First-principles data

Compound; Symmetry; System; Theory; Calculated band gap [eV]
Fe2Te; P-3m1; -; HSE12s; 0.0
Pd6NiAl2; -; (001)-oriented film, about 12 Å thick ({110} on the underlying tetragonal axes); HSE06; 0.0